Computed values

A C atom (bonded to H and 3 C; one of 3 alike) of intact adsorbed La(iPrCp)3 on α-cristobalite SiO2(101) surface with 4.9 single silanol groups per nm² (coverage 0.61 × 10¹⁴ cm⁻²) was studied in r²SCAN on r²SCAN+rVV10 geometries, where its Bader charge on C in the ground state equals 0.12 e and its full span of initial-state C 1s XPS shifts within the set of like atoms (highest − lowest) equals 0.15 eV.
Within RPBE on rescaled rev-vdW-DF2 geometries, C_ad on the (100) face of Mo (carbon coverage of 1.3 nm⁻², most stable position) (remark: the same calculation in rev-vdW-DF2 missed its lab check on pure metals) is found to have an E_ads = E(slab + C) − E(slab) − [E(CH4, gas) − 2 E(H2, gas)] of 0.12 eV.